When rhombohedral CsRbO₆Cl₂ (space group R3m) is calculated with GW (G₀W₀@PBE), the theoretical band gap is 8.42 eV.
When a freestanding sheet of Pb₅Ge₃Se₈ is calculated with HSE06@PBE (remark: doubtful), the ionization energy is 4.52 eV.
When the (010) surface of Al5P2As2Sb (space group Imm2) (8.1 Å film) is calculated with r²SCAN, the theoretical direct band gap is 1.318 eV.
When modderite (CoAs) is calculated with LDA, the density of states within about 0.4 eV of the Fermi energy is 0.629 states/eV per atom, the spin polarization around the Fermi energy is 2.29 % and the largest local spin magnetic moment μ_spin is 0.098 μ_B.